{"formula": "KLaSiS4", "sg": "P21/m, No. 11", "xc": "r²SCAN", "mean electron mass [electron masses]": 1.69}
{"formula": "B2Al5P2As5", "sg": "R3m, No. 160", "xc": "PBE+D3", "mean electron mass [electron masses]": 0.13}
{"formula": "Bi5SbSe4Te5", "sg": "Cm", "xc": "PBE+D3", "remark": "doubtful: the gap is so narrow that the bands may be inverted", "mean electron mass [electron masses]": 0.18}
{"formula": "ordered Sn0.5Si0.5O2", "sg": "P2, No. 3", "case": "-1.2% biaxial strain in the (100) plane", "xc": "vdW-DF-cx", "mean electron mass [electron masses]": 0.46}
{"formula": "Ge8SSe5Te2", "sg": "Pm, No. 6", "xc": "DFT-LDA", "mean electron mass [electron masses]": 0.21}
{"formula": "chalcopyrite copper gallium sulfide", "measured": "electron mass = 0.13 m_e (phase-shift-difference)", "xc": "DFT-LDA", "mean electron mass [electron masses]": 0.09}
{"formula": "lithium magnesium gallium oxide (LiMg6GaO8)", "sg": "P4/mmm, No. 123", "case": "-2% uniaxial strain along [110]", "xc": "MS2", "mean electron mass [electron masses]": 0.43}
{"formula": "GeSi5C6", "sg": "P3m1, No. 156", "case": "on the lattice of SnSi5C6", "xc": "GGA-PBE", "mean electron mass [electron masses]": 0.45}
{"formula": "Pb2SiSe4", "sg": "P21/c, No. 14", "case": "-1.5% biaxial strain in the (001) plane", "xc": "GGA-PBEsol", "mean electron mass [electron masses]": 0.47}
{"formula": "ordered CdTe0.5Se0.5", "sg": "P-4m2, No. 115", "case": "-2.4% biaxial strain in the (110) plane", "xc": "r²SCAN", "mean electron mass [electron masses]": 0.09}
{"formula": "SnSi2Ge3", "sg": "Cc, No. 9", "case": "+1.5% biaxial strain in the (001) plane, other dimensions held", "xc": "r2SCAN+rVV10", "mean electron mass [electron masses]": 0.13}
{"formula": "calcium tungstate (CaWO4)", "sg": "I41/a, No. 88", "case": "-3% biaxial strain in the (001) plane", "xc": "GGA-PBE", "mean electron mass [electron masses]": 3.34}
{"formula": "HfZrTi2O8", "sg": "Pm", "xc": "GGA-PBEsol", "remark": "doubtful", "mean electron mass [electron masses]": 2.77}
{"formula": "indium(III) oxide (In2O3)", "sg": "C2/m, No. 12", "case": "+2% biaxial strain in the (100) plane", "measured": "unstrained In2O3 (Ia-3): electron mass = 0.3 m_e (crystalline)", "xc": "GGA-PBEsol", "mean electron mass [electron masses]": 0.15}
{"formula": "scandium oxysulfide (Sc2O2S)", "sg": "I4/mmm, No. 139", "xc": "GGA-PBE", "mean electron mass [electron masses]": 4.67}
{"formula": "scandium copper gallium oxide (ScCu2GaO4)", "sg": "P-3m1, No. 164", "case": "at 6 GPa", "xc": "GGA-PBEsol", "mean electron mass [electron masses]": 0.48}
{"formula": "hafnium tin oxide (HfSnO4)", "sg": "P21/m, No. 11", "case": "on the lattice of HfTiO4", "xc": "GGA-PBEsol", "mean electron mass [electron masses]": 0.47}
{"formula": "Sn2GeSiO8", "sg": "I-4, No. 82", "xc": "GGA-PBE", "mean electron mass [electron masses]": 0.19}
{"formula": "titanium dioxide (TiO2)", "sg": "P6422, No. 181", "case": "-3% biaxial strain in the (0001) plane", "measured": "unstrained TiO2 (anatase, I41/amd): electron mass = 1 m_e (approximate)", "xc": "GFN1-xTB (tight binding)", "mean electron mass [electron masses]": 2.64}
{"formula": "HfSi3O8", "sg": "C2, No. 5", "case": "on the lattice of GeSi3O8", "xc": "r2SCAN+rVV10", "mean electron mass [electron masses]": 0.55}
{"formula": "ZrS2", "sg": "P21/c", "case": "+0.8% biaxial strain in the (010) plane", "xc": "GFN1-xTB (tight binding)", "remark": "doubtful", "mean electron mass [electron masses]": 3.52}
{"formula": "cesium mercury telluride (Cs2HgTe2)", "sg": "Pbam, No. 55", "xc": "PBE+D3(BJ)", "mean electron mass [electron masses]": 0.38}
{"formula": "YGaAl2N4", "sg": "C2/m", "case": "on the lattice of YScAl2N4", "xc": "GGA-PBEsol", "mean electron mass [electron masses]": 0.36}
{"formula": "delafossite cuprous aluminate", "sg": "R-3m, No. 166", "case": "+1.6% biaxial strain in the (0001) plane", "xc": "GGA-PBE", "mean electron mass [electron masses]": 0.68}
{"formula": "wurtzite BP", "sg": "P63mc", "case": "-0.5% biaxial strain in the (0001) plane", "measured": "unstrained BP (zincblende, F-43m): electron mass = 0.67 m_e (300 K)", "xc": "GGA-PBE", "mean electron mass [electron masses]": 0.35}
{"formula": "alumotantite (aluminum tantalate)", "case": "-1% uniaxial strain along [010]", "xc": "GGA-PBEsol", "remark": "doubtful", "mean electron mass [electron masses]": 1.11}
{"formula": "GeSi2N4", "sg": "R3m, No. 160", "xc": "AM05", "mean electron mass [electron masses]": 0.37}
{"formula": "ordered Hf0.5Zr0.5O2", "sg": "R-3m, No. 166", "xc": "r²SCAN", "mean electron mass [electron masses]": 0.96}
{"formula": "cubic perovskite KTO", "case": "-1.5% uniaxial strain along [111]", "measured": "KTaO3 (Pm-3m): electron mass = 0.5 m_e (density-of-states, degenerate n-type, Schottky barrier tunnelling)", "xc": "GGA-PBEsol", "remark": "doubtful: the result may have an error that comes from the set-up or the analysis", "mean electron mass [electron masses]": 0.40}
{"formula": "lithium tantalum niobium oxide (Li2TaNbO6)", "sg": "R3, No. 146", "xc": "GGA-PBEsol", "remark": "doubtful", "mean electron mass [electron masses]": 1.23}
{"formula": "BaCaSn2O6", "sg": "P4/mmm", "case": "on the lattice of SrCaSn2O6", "xc": "PW91", "mean electron mass [electron masses]": 0.19}
{"formula": "ordered Zr0.5Ti0.5O2", "sg": "Pmn21, No. 31", "case": "-2% biaxial strain in the (001) plane", "xc": "GGA-PBE", "mean electron mass [electron masses]": 3.01}